## AlRh [Pm-3m, #221], antimony diffusion by exchange with a vacancy, substitutional on the Al site, paired with V_Al
PBEsol on r2SCAN geometries results
remark: not checked against measurements
vacancy–solute binding energy, positive for attraction: 0.67 eV

## HfN [Fm-3m], Rh migration by the vacancy mechanism, on N's site, paired with a vacancy of N
RPBE on r2SCAN geometries results
remark: not checked against measurements
vacancy–solute binding energy, positive for attraction: 0.02 eV